| compound | case | method | remark | stable charge state q for EF anywhere in the Si0.25Ge0.75 band gap [e] |
|---|---|---|---|---|
| an O vacancy near the interface of SiO2 on relaxed Si0.25Ge0.75(001) | 1.5 Å into the amorphous SiO2 from interface 1, at a site bonded to 2 Si | HISS | one site in one model; shallow levels aren't counted | 0.00 |